| compound | case | functional | remark | result |
|---|---|---|---|---|
| HfCp(NMe2)3 adsorbed on bare anatase TiO2(101) | coverage 0.52 per nm², intact | RPBE-D3//r2SCAN+rVV10 | not checked against measurements; the gap nearly closes, so it's sensitive to the cell and method | adsorption energy (negative if bound) -1.36 eV |
| gaseous Cu(C2H4) | name: (ethylene)copper | PBE0-D3(BJ)//ωB97X-D3(BJ) | not checked against measurements | IP_vert 6.38 eV; adiabatic ionization energy 5.94 eV; E(neutral) − E(anion) with both at the neutral equilibrium geometry 0.40 eV; adiabatic electron affinity (anion is a weakly bound complex of fragments) 0.97 eV; vertical detachment energy (VDE) of the anion as a loosely bound fragment complex 1.18 eV |
| gas-phase reaction BiH2(NCO) → BiH2 + NCO | - | a collision-limit estimate on r2SCAN-D4//PBE0-D3(BJ) | not checked against measurements | log10 of the upper-bound first-order rate constant (s⁻¹) in the high-pressure limit at 200 °C -12.3; log10 of the upper-bound first-order rate constant (s⁻¹) in the high-pressure limit at 300 °C -7.1; log10 of the upper-bound first-order rate constant (s⁻¹) in the high-pressure limit at 400 °C -3.4 |
| zircon-type hafnium(IV) silicate | point defect F(O), charge 0, spin 1/2, about Cs symmetry, nucleus: O with 1 Si at 1.64 Å and 2 Hf at 2.10 to 2.29 Å, 2.85 Å from the atom with the most spin, mean of 2 alike | PBEsol on HSE06 geometries | this charge is never the stable one; the sign means little, as η is near 1 | electric quadrupole interaction constant eQV_zz/h of O-17 -2.43 MHz |